clean TiN (100) facet, reaction Mn(EtCp)2 → Mn(EtCp)* + EtCp* (Mn(EtCp)2 = bis(ethylcyclopentadienyl)manganese), 1.16 nm² periodic slab model
functional: optB88-vdW//r²SCAN+rVV10
remark: r2SCAN+rVV10 missed its lab check on barriers; a higher saddle may lie on the way; a lower path may exist; a structure isn't fully relaxed; crowded by its periodic images; the gas's spin state is unsure
energy of the transition state with respect to the separated reactants: -2.11 eV

amorphous HfO$_2$ surface with an OH density of 6.7 nm⁻², reaction O-H* + HfCp(OMe)3 → O-Hf(C5H5)(OMe)2* + MeOH (HfCp(OMe)3 = (cyclopentadienyl)trimethoxohafnium) at a full inhibitor layer of acetic acid (bound by AcOH + OH* → C2H3O2* + H2O; 6.7 per nm²), less one molecule per cell,, 1.19 nm² periodic slab model
functional: HSE06-D3(BJ)//r²SCAN+rVV10
remark: not checked against measurements; one patch of a glass that a learned potential made; other bonds change too
E(separated products) − E(separated reactants): -0.03 eV

α-cristobalite SiO$_2$(101) surface with 4.9 Si-H groups per nm², (1-ethyl-1,4-cyclohexadiene)(ethylbenzene)ruthenium adsorbed, 10 Pa gas pressure, 1.63 nm² cell
functional: transition-state theory on rev-vdW-DF2//r²SCAN+rVV10
remark: not checked against measurements
log10 of the fractional coverage of physisorbed or chemisorbed intact molecules in equilibrium with the gas at 250 °C, not counting reactions: -8.9